First-principles data

slab model of the orthorhombic Pca21 HfO₂ (111) surface (free-standing, 5 cation layers), polar along c, F⁻ addition (positive face) paired with O-to-F exchange (negative face), 1 of each per cell, in-plane area 45 Å² by r2SCAN+rVV10 (remark: the same calculation in HSE06 missed its lab check; the k-mesh can miss a band edge) -> bulk-based ionization potential (IP) of the positive polar face 7.94 eV, ionization energy (IE) from the bulk VBM at the face with negative polarization charge 7.28 eV
slab model of the orthorhombic Pca21 ZrO₂ (001) surface (free-standing, 12 cation layers), polar along c, added OH⁻/H⁺ ion pairs at 1 per 27 Å² cell, anion on the positive face and cation on the negative by r2SCAN+rVV10 (remark: the same calculation in HSE06 missed its lab check; sensitive to the arrangement of H; the k-mesh can miss a band edge) -> bulk-based ionization potential (IP) of the positive polar face 6.90 eV, ionization energy (IE) from the bulk VBM at the face with negative polarization charge 6.54 eV